Formula & Symmetry & Method & Longitudinal wave velocity of the polycrystalline aggregate [km/s] & Transverse acoustic velocity v$_{T}$ in polycrystalline form [km/s] & Debye characteristic temperature from elastic data [K] \\
\hline
CdEu & Pnma, orthorhombic & r²SCAN & 2.476 & 1.266 & 133.3 \\